Simulation summary

compound & case & functional & remark & bond dissociation energy (BDE) at 0 K [eV] \\
\hline
the gas-phase dissociation TeOBr2 → TeOBr + Br & - & B2GP-PLYP-D3(BJ)//ωB97X-D3(BJ) & not checked against measurements & 2.12 \\
gas-phase dissociation Ge(O)Me2 → Ge(O)Me + CH3 & - & B2GP-PLYP-D3(BJ)//ωB97X-D3(BJ) & not checked against measurements & 2.89 \\
cleavage of the SiF–NH2 bond in gas-phase SiF(NH2) & - & r2SCAN-D4//ωB97X-D3(BJ) & not checked against measurements & 4.47 \\
removal of one chlorine atom from an isolated SFCl molecule to leave SF & - & CCSD(T)//ωB97X-D3(BJ) & not checked against measurements & 2.73 \\
the gas-phase dissociation Ga(EtCp) → Ga + EtCp & - & B2GP-PLYP-D3(BJ)//ωB97X-D3(BJ) & not checked against measurements & 3.67 \\
removal of one fluorine atom from an isolated CF2I2 molecule to leave CFI2 & - & ωB97M-V//ωB97X-D3(BJ) & not checked against measurements & 4.78 \\
gas-phase dissociation ZnEt(iPr) → ZnEt + iPr & - & PBE0-D3(BJ)//ωB97X-D3(BJ) & not checked against measurements & 2.42 \\
gas-phase dissociation HMe-amd → CH3NC(CH3)NH + CH3 & parent molecule: N,N'-dimethylacetamidine & B2GP-PLYP-D3(BJ)//ωB97X-D3(BJ) & not checked against measurements & 3.36 \\
removal of one bromine atom from an isolated FeBr(CO)3 molecule to leave Fe(CO)3 & - & PBE0-D3(BJ)//ωB97X-D3(BJ) & not checked against measurements; a ground state's spin is unsure & 3.00 \\
cleavage of the GeCl2–NH3 bond in gas-phase GeCl2(NH3) & - & ωB97M-V//ωB97X-D3(BJ) & not checked against measurements & 0.84 \\
gas-phase dissociation GeH3(NMe2) → GeH2(NMe2) + H & - & r2SCAN-D4//ωB97X-D3(BJ) & not checked against measurements & 3.18 \\
the gas-phase dissociation BF2Br → BFBr + F & - & ωB97M-V//ωB97X-D3(BJ) & not checked against measurements & 7.23 \\
the gas-phase dissociation SiCpF2 → SiCpF + F & - & CCSD(T)//ωB97X-D3(BJ) & not checked against measurements & 4.38 \\
gas-phase dissociation GaF3(OMe2) → GaF3 + Me2O & - & ωB97M-V//ωB97X-D3(BJ) & not checked against measurements & 1.29 \\
gas-phase dissociation Sb(iPr)Cl2 → SbCl2 + iPr & - & CCSD(T)//ωB97X-D3(BJ) & not checked against measurements & 2.33 \\
removal of one oxygen atom from an isolated RuO3F molecule to leave RuO2F & - & ωB97M-V//ωB97X-D3(BJ) & not checked against measurements; unsure, as CCSD(T) disagrees & 2.86 \\
gas-phase dissociation Re(NMe2) → Re + NMe2 & - & ωB97M-V//ωB97X-D3(BJ) & not checked against measurements & 2.17 \\
removal of one fluorine atom from an isolated HfF2Cl2 molecule to leave HfFCl2 & - & r2SCAN-D4//ωB97X-D3(BJ) & not checked against measurements & 6.88 \\
removal of one bromine atom from an isolated CClBrI2 molecule to leave CClI2 & - & CCSD(T)//ωB97X-D3(BJ) & not checked against measurements & 2.19 \\
gas-phase dissociation GaH2(NEtMe) → GaH2 + NEtMe & - & PBE0-D3(BJ)//ωB97X-D3(BJ) & not checked against measurements & 3.25 \\
removal of one hydrogen atom from an isolated Si2H6 molecule to leave Si2H5 & - & B2GP-PLYP-D3(BJ)//ωB97X-D3(BJ) & not checked against measurements & 3.69 \\
gas-phase dissociation Ir(C5Me5)(cod) → Ir(C5Me5) + cod & cod: 1,5-cyclooctadiene & r2SCAN-D4//ωB97X-D3(BJ) & not checked against measurements; a ground state's spin is unsure & 5.12 \\
gas-phase dissociation TiMeF3 → TiF3 + CH3 & - & r2SCAN-D4//ωB97X-D3(BJ) & not checked against measurements & 2.53 \\
gas-phase dissociation BiMe2 → BiMe + CH3 & - & B2GP-PLYP-D3(BJ)//ωB97X-D3(BJ) & not checked against measurements & 1.73 \\